Task: estimate the all-electron r²SCAN ΔSCF on r²SCAN+rVV10 geometries result for a Ge atom (bonded to 4 Cl) of gaseous germanium tetrachloride (GeCl4) (isolated molecular species).
Answer: Ge 3d5/2 core-level shift with respect to Ge bound to 4 H atoms in gaseous GeH₄ 2.58 eV